{"formula": "Sr₃B₂S₆", "sg": "C2/c, No. 15", "case": "N at the S position, Wyckoff position 8f (0.07, 0.2, 0.93)", "xc": "r²SCAN with HSE06 band edges", "transition level above valence band (+1/0) [eV]": 0.90, "transition level below conduction band (+1/0) [eV]": 2.41, "transition level above valence band (0/-1) [eV]": 1.29, "transition level below conduction band (0/-1) [eV]": 2.01}
{"formula": "GdTi0.375Sc0.625O3", "sg": "Pnma", "case": "random alloy", "xc": "HSE06", "calculated band gap [eV]": 2.42}
{"formula": "wurtzite GaN", "sg": "P63mc", "case": "Ge on Ga's site next to Li on Ga's site", "xc": "r²SCAN", "lowest energy found relative to the nearest pair (charge -1, 4.5 Å apart) [eV]": 0.33}
{"formula": "WMoS4", "sg": "Cmm2", "case": "F on S's site, site 4e at 0 0.12 0.33", "xc": "r²SCAN+rVV10 with HSE06 band edges", "emission width at 300 K (electron capture at charge +1) [eV]": 0.28}